{"formula": "Nb6Cu7 (10-11) surface", "sg": "No. 166", "case": "slab thickness = 4.2 Å", "xc": "HISS", "remark": "doubtful: it includes the strain energy of another functional's geometry", "surface energy [J/m2]": 2.08}
{"formula": "Mo4BSi (101) surface", "sg": "No. 124", "case": "slab thickness = 3.7 Å", "xc": "HSE06", "remark": "doubtful: it includes the strain energy of another functional's geometry", "surface energy [J/m2]": 2.64}
{"formula": "CoPt2Ni", "sg": "R-3m", "case": "(11-20) surface, 4.0 Å film", "xc": "HSE06", "remark": "doubtful: it includes the strain energy of another functional's geometry", "surface energy [J/m2]": 2.00}
{"formula": "GaAl2N2P (11-20) surface", "sg": "No. 156", "case": "slab thickness = 10.0 Å", "xc": "HSE06", "remark": "doubtful: it includes the strain energy of another functional's geometry", "surface energy [J/m2]": 0.60}
{"formula": "SrAuSbSe3 (010) surface", "sg": "No. 11", "case": "slab thickness = 4.0 Å", "xc": "PET-OMAD-S (machine-learned potential)", "surface energy [J/m2]": 0.35}
{"formula": "RhNiP", "sg": "P4/nmm", "case": "(100) surface, 6.9 Å film", "xc": "LDA", "remark": "doubtful: it includes the strain energy of another functional's geometry", "surface energy [J/m2]": 2.15}
{"formula": "KLi2As", "sg": "Pmmn", "case": "(010) surface, 9.9 Å film", "xc": "LDA", "surface energy [J/m2]": 0.48}
{"formula": "BaNiSi (101) surface", "sg": "No. 129", "case": "slab thickness = 11.1 Å", "xc": "optB88-vdW", "remark": "doubtful: it includes the strain energy of another functional's geometry", "surface energy [J/m2]": 0.90}
{"formula": "KNaPdSe2 (110) surface", "sg": "No. 36", "case": "slab thickness = 7.1 Å", "xc": "WC", "remark": "doubtful: it includes the strain energy of another functional's geometry", "surface energy [J/m2]": 0.80}
{"formula": "Sr3Co2O4Cl2", "sg": "I4/mmm", "case": "(101) surface, 11.4 Å film", "xc": "PBEsol", "surface energy [J/m2]": 0.86}
{"formula": "Ta2NbAsP2 (110) surface", "sg": "No. 38", "case": "slab thickness = 9.5 Å", "xc": "r²SCAN", "surface energy [J/m2]": 2.78}
{"formula": "ZrMn6Ge6 (10-11) surface", "sg": "No. 191", "case": "slab thickness = 11.5 Å", "xc": "PBEsol", "surface energy [J/m2]": 1.86}
{"formula": "Y3PtAu2In3 (10-10) surface", "sg": "No. 189", "case": "slab thickness = 13.3 Å", "xc": "HSE06", "remark": "doubtful: it includes the strain energy of another functional's geometry", "surface energy [J/m2]": 1.41}
{"formula": "PdAg5", "sg": "Cmmm", "case": "(100) surface, 8.1 Å film", "xc": "PET-OMat-S (machine-learned potential)", "surface energy [J/m2]": 0.90}
{"formula": "YHfN2 (11-20) surface", "sg": "No. 166", "case": "slab thickness = 9.8 Å", "xc": "PBEsol", "surface energy [J/m2]": 2.73}
{"formula": "Ti3MoSi4 (110) surface", "sg": "No. 36", "case": "slab thickness = 11.7 Å", "xc": "r2SCAN+SOC", "remark": "doubtful: it includes the strain energy of another functional's geometry", "surface energy [J/m2]": 2.14}
{"formula": "NiCu3 (11-20) surface", "sg": "No. 187", "case": "slab thickness = 7.5 Å", "xc": "r²SCAN", "remark": "doubtful: it includes the strain energy of another functional's geometry", "surface energy [J/m2]": 1.97}
{"formula": "Cs2NaTiCl6", "sg": "Fm-3m", "case": "(110) surface, 10.9 Å film", "xc": "r²SCAN", "remark": "doubtful: the reference from which the result counts may be unsound", "surface energy [J/m2]": 0.17}
{"formula": "Sr3MnN3 (0001) surface", "sg": "No. 176", "case": "slab thickness = 5.2 Å", "xc": "HSE06", "remark": "doubtful: it includes the strain energy of another functional's geometry", "surface energy [J/m2]": 0.65}
{"formula": "Hf3Fe2Cu", "sg": "P4/mmm", "case": "(110) surface, 10.9 Å film", "xc": "PBEsol", "surface energy [J/m2]": 2.10}
{"formula": "Au6Ag5Ge", "sg": "C2/m", "case": "(010) surface, 8.6 Å film", "xc": "MACE-MPA-0 (machine-learned potential)", "surface energy [J/m2]": 0.81}
{"formula": "Hf2Nb2Zn (110) surface", "sg": "No. 139", "case": "slab thickness = 7.0 Å", "xc": "PET-OMAD-S (machine-learned potential)", "surface energy [J/m2]": 1.83}
{"formula": "Pd7In3 (010) surface", "sg": "No. 12", "case": "slab thickness = 8.2 Å", "xc": "r²SCAN", "surface energy [J/m2]": 1.42}
{"formula": "YScInN3 (001) surface", "sg": "No. 129", "case": "slab thickness = 13.9 Å", "xc": "HSE06", "surface energy [J/m2]": 0.85}
{"formula": "HfTi2C2N (11-20) surface", "sg": "No. 156", "case": "slab thickness = 9.3 Å", "xc": "HSE03+SOC", "remark": "doubtful: it includes the strain energy of another functional's geometry", "surface energy [J/m2]": 3.59}
{"formula": "HfNbN2 (110) surface", "sg": "No. 57", "case": "slab thickness = 8.0 Å", "xc": "HISS+SOC", "remark": "doubtful: it includes the strain energy of another functional's geometry", "surface energy [J/m2]": 2.57}
{"formula": "BaIrNiAs2", "sg": "I-4m2", "case": "(100) surface, 8.0 Å film", "xc": "PBEsol", "surface energy [J/m2]": 0.75}
{"formula": "K5CuSb2 (10-10) surface", "sg": "No. 166", "case": "slab thickness = 5.1 Å", "xc": "r²SCAN", "surface energy [J/m2]": 0.31}
{"formula": "MnCuGa", "sg": "P-6m2", "case": "(11-20) surface, 4.1 Å film", "xc": "AM05", "remark": "doubtful: it includes the strain energy of another functional's geometry", "surface energy [J/m2]": 1.84}
{"formula": "ScO", "sg": "R-3m", "case": "(11-20) surface, 9.8 Å film", "xc": "MACE-MPA-0+D3(BJ) (machine-learned potential)", "surface energy [J/m2]": 1.07}
{"formula": "MgAgBi (110) surface", "sg": "No. 216", "case": "slab thickness = 21.1 Å", "xc": "r²SCAN", "surface energy [J/m2]": 0.55}
{"formula": "hexagonal Na3P", "sg": "P63/mmc", "case": "(10-10) surface, 17.1 Å film", "xc": "PBEsol", "surface energy [J/m2]": 0.82}